{"compound": "InMgO4V", "space_group": "P4122, #91", "method": "r2SCAN+U", "energy offset ΔE to the next same-spin valence band [eV]": 0.00}
{"compound": "CaNi4Zn", "space_group": "P-6m2", "method": "r2SCAN meta-GGA", "local magnetic moment on Ca [Bohr magnetons]": -0.03}
{"compound": "In3Sn4Te8", "space_group": "C2/m", "system": "119Sn Mössbauer spectrum", "method": "r2SCAN+rVV10", "⟨δ⟩ relative to CaSnO3 or SnO2 [mm/s]": 3.21}
{"compound": "PdRh2Te4", "space_group": "C2/m, #12", "method": "r2SCAN meta-GGA", "real part of the dielectric function at 633 nm": -6.3, "imaginary part of the dielectric function at 633 nm": 21}
{"compound": "In2Mg3Sn2", "space_group": "C2/m, #12", "method": "r2SCAN meta-GGA", "NN Mg–Sn separation [Å]": 2.95, "NN Mg–In separation [Å]": 2.98}
{"compound": "ScMgZrPd", "space_group": "P4mm", "method": "r2SCAN meta-GGA", "spectral extent of optical hyperbolicity [eV]": 0.00, "mean imaginary dielectric constant ε₂ due to interband transitions at wavelengths of 800 to 2500 nm": 44}
{"compound": "C2Cr3", "space_group": "Cmcm, #63", "method": "r2SCAN meta-GGA", "average Cr Bader charge [e]": 1.04, "average C Bader charge [e]": -1.56}
{"compound": "As5ScZr4", "space_group": "Immm, #71", "method": "r2SCAN meta-GGA", "formation energy per atom [eV/atom]": -1.34}